Simulation summary

crystal  symmetry  case  functional  remark  result
CuAl2  I4/mcm  off-center B on Al's site  r2SCAN  not checked against measurements  formation energy relative to that of B's most stable site (extreme Cu-rich limit, where a native defect costs no energy) 0.45 eV; formation energy relative to that of B's most stable site (extreme Al-rich limit, where a native defect costs no energy) 1.10 eV; formation energy relative to that of B's most stable site (chemical potentials midway between their two extremes) 0.67 eV
gaseous PO(OH)⁻  -  doublet, anion of: hydroxooxophosphorus  ωB97X-D3(BJ)  -  harmonic wavenumber (mode 1 of 6 in ascending order) 250 cm-1; harmonic wavenumber (mode 2 of 6 in ascending order) 360 cm-1; harmonic wavenumber (mode 3 of 6 in ascending order) 673 cm-1; harmonic wavenumber (mode 4 of 6 in ascending order) 978 cm-1; harmonic wavenumber (mode 5 of 6 in ascending order) 1102 cm-1; harmonic wavenumber (mode 6 of 6 in ascending order) 3815 cm-1
In2O3 in the amorphous state  -  In atom (bonded to 6 O at 2.08 to 2.33 Å), melt-quench model no. 3, without defects  HSE06 on r2SCAN geometries  such values missed their lab check, which had only other elements; a learned potential made the glass; the sign means little, as η is near 1  quadrupole coupling C_Q of ¹¹⁵In -257 MHz
gas-phase reaction Bi(OtBu)3 + HF → BiF(OtBu)2 + tBuOH  -  -  transition-state theory on r2SCAN-D4//PBE0-D3(BJ)  not checked against measurements; the saddle lies below the separated products; the reactants first form a complex; the barrier from the reactants' complex may be much higher; at the collision or kT/h limit  log10 of the rate per molecule in s⁻¹ under 100 Pa of the co-reactant (200 °C) 6.9
pristine Mo(110)  -  MoOCl4 adsorbed on a full inhibitor layer of ethanol (bound by EtOH → C2H5O* + ½ H2; 5.9 per nm²), 1.54 nm² supercell  rev-vdW-DF2//r2SCAN+rVV10  not checked against measurements; the adsorbed precursor is ionized, so this holds only at about one per cell  molecular adsorption energy (negative if bound) -2.41 eV
gaseous HfH2F  -  name: fluorodihydridohafnium  CCSD(T)//ωB97X-D3(BJ)  not checked against measurements; a structure keeps a stray imaginary mode  vertical ionization energy 7.92 eV; adiabatic ionization energy 7.44 eV
amorphous MoO3 with an OH density of 4.1 nm⁻², as a model of native Mo oxide  -  tetrakis(ethylmethylamido)hafnium adsorbed, 1.46 nm² supercell  transition-state theory on optB88-vdW//r2SCAN+rVV10  not checked against measurements; an electron probably moves on adsorption; one patch of a glass that a learned potential made  Arrhenius activation energy of molecular desorption (250 °C) 2.22 eV; log10 of the rate constant of molecular desorption in s⁻¹ (150 °C) -7.7; log10 of the rate constant of molecular desorption in s⁻¹ (250 °C) -2.6; log10 of the rate constant of molecular desorption in s⁻¹ (350 °C) 0.9; log10 of the rate constant of molecular desorption in s⁻¹ (450 °C) 3.3
gas-phase reaction Rh(EtCp)(cod) → Rh(CH3)(cod) + cyclo[C(CH2)CHCHCHCH]  -  cod: 1,5-cyclooctadiene  ωB97M-V//PBE0-D3(BJ)  not checked against measurements  reaction enthalpy at 298 K 321.1 kJ/mol
wurtzite CdS  P63mc  Ni on Cd's site  r2SCAN+rVV10  -  distance from the Ni atom to its nearest neighbour, S (charge 0) 2.30 Å; displacement of the Ni atom from the lattice site (charge 0) 0.10 Å; distance from the Ni atom to its nearest neighbour, S (charge -1) 2.28 Å; displacement of the Ni atom from the lattice site (charge -1) 0.06 Å
alpha-quartz silica  -  complex formed by N substituting for O and Sn substituting for Si, charge 0, spin 1/2, about C1 symmetry, nucleus: O with 2 Si at 1.61 Å, 3.01 Å from the atom with the most spin  HSE06  -  isotropic ¹⁷O hyperfine coupling a -2.16 MHz; axial ¹⁷O hyperfine coupling b (A∥ = a + 2b) -1.04 MHz; quadrupole coupling eQVzz/h of ¹⁷O -5.58 MHz; field-gradient asymmetry η 0.14; net spin on the atom (in its Voronoi cell) 0.005 electrons; net p spin on the atom (in its PAW sphere) 0.004 electrons
ruthenium  P63/mmc  vacancy-assisted Ni migration, on the Ru sublattice, in a pair with one Ru vacancy  r2SCAN  this method missed its lab check on differences between solutes  activation energy of diffusion with equilibrium vacancies 4.72 eV; activation energy of diffusion at a fixed vacancy concentration 1.90 eV
Al2O3/SiO2 on Si(001)  -  O atom (bonded to 2 Si at 1.59 to 1.62 Å with an angle of 128°; 2.4 Å into the amorphous SiO2 from the Si/SiO2 interface at the channel's upper face) in a stack  r2SCAN ΔSCF on HSE06 geometries  atoms' shifts narrowly missed their lab check; one small model of the interface  core-level O 1s binding-energy shift (relative to the mean line inside the amorphous SiO2 on the channel's upper face) -0.22 eV